DFT results

According to r²SCAN+rVV10, wurtzite GaN alloyed with Be and Ge at 25% and 25% of the cation sites, respectively (stress-free, Ga24Be12Ge12N48 SQS supercell, one configuration) has an average Born effective charge of N perpendicular to the c axis of -2.54 e and a Z*_33(N), mean, with axis 3 along c of -2.67 e.